r2SCAN+rVV10 gives Nb single atom on pristine 1H-phase MoS₂ monolayer, free-standing (adsorbed state, relaxed) (remark: this method missed its lab check) a magnitude of z relative to the sheet midplane of 2.93 Å.

r2SCAN+rVV10 predicts that single Pt atom on free-standing ML 1H-MoS₂ with a pair of nearest-neighbour vacant S columns (adsorbed state, relaxed) (remark: this method missed its lab check) has a magnitude of z relative to the sheet midplane of 1.92 Å.

r2SCAN+rVV10 gives one Cs atom on suspended single-layer h-BN with a double vacancy (TS for passing through the sheet) a magnitude of z relative to the sheet midplane of 0.15 Å, a Q_B(Cs) of 0.82 e, a m_Hirshfeld(Cs) of 0.12 μB, a net spin moment of 1 μB, a nearest-neighbor Cs–B distance of 2.24 Å and a nearest-neighbor Cs–N distance of 2.29 Å.

r2SCAN+rVV10 gives one Mo atom on free-standing pristine graphene (at the transition state for passing through) a magnitude of z relative to the sheet midplane of 0.49 Å, a Q_B(Mo) of 1.44 e, a nearest-neighbor Mo–C distance of 1.94 Å and a distortion energy of the sheet of 13.12 eV.